Computed values

zinc germanium dinitride (ZnGeN₂) (space group R3̄m), +1.5% biaxial strain in the (10-10) plane
functional: PET-OMAD-S (machine-learned potential)
lowest zone-center optical phonon frequency (negative if imaginary): 38.47 cm-1

dipotassium hexaiodorhenate (K₂ReI₆) (space group Fm3̄m)
functional: GGA-PBE
formation energy per atom: -0.75 eV per atom

InScN₂ (space group P3m1)
functional: GGA-PBE
C33: 165.3 GPa
C44: 47.01 GPa

Sn₂Ge₃S₂Te₃ (space group Cm), -1.6% uniaxial strain along [010]
functional: r²SCAN
unit cell dimension a: 7.779 Å
cell parameter along the b axis: 4.094 Å
c lattice constant: 17.09 Å
mass density: 5.525 g/cc
average nearest-neighbor distance: 2.707 Å
distance from tin to the closest atom in its first coordination shell: 2.713 Å

SnGe (space group P6₃mc)
functional: PET-MAD-S 1.6 (machine-learned potential)
B0: 51 GPa

Ti₂Pt₂SSe₇ (space group P3m1)
functional: PBE+D3(BJ)
unit cell dimension a: 3.620 Å
c lattice constant: 21.55 Å
mass density: 7.271 g/cc
average nearest-neighbor distance: 2.516 Å

SnMgO₂, two-dimensional (2D) nanosheet
functional: GGA-PBEsol
calculated direct band gap: 3.124 eV

HfZrSe₄ (space group C2/m)
functional: PBE+D3(BJ)
remark: doubtful: the gap is so narrow that the bands may be crossed or inverted
calculated bandgap energy: 0.13 eV